Calculated properties

compound & space group & case & functional & solution energy of Cu [eV] & solution energy of Cu at the solubility limit [eV] & Cu-induced volume change per dopant atom [Å³] & heat of solution at saturation minus that from the element [eV] \\
\hline
V4WSi3 & I4/mcm & dilute Cu solute & r²SCAN & 0.76 & 0.77 & -3.9 & 0.01 \\